First-principles data

According to HSEsol, a two-dimensional crystal of Hf4Se3S3Te2 has a calculated electronic band gap of 0.00 eV. According to r2SCAN+D3(BJ), Ga4TeSe2S (P3m1) (P3m1 site ordering, fraction of unlike pairs = 0%) has a calculated electronic band gap of 0.94 eV.